Simulation summary

Formula, System, Method, Remark, Ionization energy [eV]
Sn2HfS2Se4, "neutral selenium monovacancy (VSe) (next to 2 Hf and 1 Sn) in a sheet, supercell of 27 atoms", optB88-vdW, doubtful, 6.01